Calculated properties

Task: estimate the SCAN result for a substitutional Ge impurity at the Si site (site 2 of 5) in SnSi4 (Cm) (1 in every 24 substituted) (remark: doubtful: it includes the strain energy of another functional's geometry).
Answer: substitution energy 0.04 eV

Q: What does DFT-HSE06 give for Ir3Ga2Al (P4/mmm)?
A: The calculated band gap is 0.00 eV.

Q: What does DFT-PBEsol give for Ni substituting for Cr in V7Cr (I4/mmm) (1 in 4)?
A: The density of states within about 0.4 eV of the Fermi level is 1.365 states/eV per atom.

Q: What does PET-OMat-S+D3(BJ) (machine-learned potential) give for the (0 1 0) surface plane of Ba2Se3 (P-1) (14.7-Å-thick slab)?
A: The surface energy is 0.56 J/m2.

Task: estimate the DFT-r2SCAN result for Au substituting for Ir in TiIr2Al8 (Immm) (1 in 6).
Answer: substitution energy 1.53 eV

Task: estimate the PET-OMAD-S (machine-learned potential) result for the (1 0 0) surface plane of Ag8Al (I4/mmm) (4.3-Å-thick slab).
Answer: surface energy 1.26 J/m2

Task: estimate the DFT-r2SCAN result for a thin (110)-oriented layer of Y8RuCu2 (about 10 Å thick, orientation given in the ordered crystal's axes, with lanthanum in place of the outermost yttrium).
Answer: net moment 0.13 μB/atom

Q: What does HISS give for LaAgZn2 (Fm-3m)?
A: The calculated band gap is 0.00 eV.

Task: estimate the BEEF-vdW result for Cu4SiGeTe6 (Cm).
Answer: energy of formation -0.08 eV/atom

Q: What does PBEsol+SOC give for NpOSe (P4/nmm)?
A: The largest spin moment on one atom is 2.802 μB and the largest orbital moment on one atom, in size is 2.422 μB.

Q: What does DFT-HSE06 give for the (0 0 1) surface plane of ZrS2 (Fd-3m) (10.3-Å-thick slab)?
A: The calculated smallest direct gap is 1.532 eV.

Task: estimate the MEAM (force field) result for FeCoNi3 (R3m).
Answer: bulk modulus 197 GPa

Task: estimate the DFT-r2SCAN result for the (11-20) surface plane of W3MoC4 (P-6m2) (7.2-Å-thick slab).
Answer: calculated band gap 0.00 eV

Task: estimate the DFT-r2SCAN result for a neutral Zr vacancy defect (14-fold site) in Zr5Al2Sn (Fmmm) (supercell size: 32 atoms, reference: pure elements).
Answer: defect formation energy 2.59 eV

Task: estimate the DFT-r2SCAN result for a substitutional Ir impurity at the Fe site in FeGa3 (P42/mnm) (1 in every 8 substituted) (remark: doubtful).
Answer: lattice constant a 6.229 Å, lattice constant c 6.535 Å, mean distance from the doped site to its 9 nearest neighbours 2.545 Å and change in volume per atom 2.042 %

Q: What does DFT-r2SCAN give for CrIr4Rh2Pd (P-4m2)?
A: The calculated band gap is 0.00 eV.

Task: estimate the BEEF-vdW result for Sb substituting for Ge (site 1 of 3) in Ge5Te6 (C2/m) (1 in 15).
Answer: density of states within about 0.4 eV of the Fermi level 0.508 states/eV per atom

Task: estimate the HSE12 result for a nanosheet of Bi2Sb2S3Te3.
Answer: electron affinity 4.80 eV

Q: What does r2SCAN+rVV10 give for a substitutional Ge impurity at the Sb site in KMgSbCl6 (P312) (16.7% Ge substitution)?
A: The net spin moment of the cell is 1 μB and the largest spin moment on one atom is 0.292 μB.

Task: estimate the DFT-PBEsol result for the (0 1 0) surface plane of SrPt2InSb (P21/m) (9.0-Å-thick slab) (remark: doubtful: the cells may differ in a second way, such as a distortion that only some of them made, so their differences needn't come from the stated change).
Answer: work function 3.83 eV

Task: estimate the r2SCAN+D3(BJ) result for the (1 0 0) surface plane of Ba2Au2Sn (Immm) (7.1-Å-thick slab).
Answer: work function 2.69 eV

Q: What does r2SCAN+SOC give for In5Te6 (C2/m)?
A: The density of states within about 0.4 eV of the Fermi level is 0.260 states/eV per atom.

Q: What does DFT (LDA) give for a neutral Ga vacancy in Mg2InGa (P4/mmm) (32-atom cell, from the pure elements) (remark: doubtful: it includes the strain energy of another functional's geometry)?
A: The defect formation energy is 0.62 eV.

Q: What does vdW-DF3-opt1 give for Pb substituting for Ti in Ti2C (I41/amd) (1 in 16)?
A: The density of states within about 0.4 eV of the Fermi level is 0.601 states/eV per atom.